First-principles data

Mo/Si-terminated tetragonal MoSi2(110) with adsorbed cyclo[CH(SiCl3)CHCHCHCH] by optB88-vdW//rev-vdW-DF2 (remark: the same calculation in rev-vdW-DF2 missed its lab check on binding energies; some starts fell apart, so it may be short-lived) -> G_ads (harmonic), 10 Pa, 200 °C -0.25 eV, G_ads (harmonic), 10 Pa, 300 °C 0.06 eV, G_ads (harmonic), 10 Pa, 400 °C 0.37 eV